DFT results

Compound & Space group & Theory & Excess enthalpy over a mechanical mixture of Fm-3m PbSe and Fm-3m MgSe [meV per atom] \\
\hline
MgPbSe$_2$ & P4/mmm & PET-OMAD-S (machine-learned potential) & 115.5 \\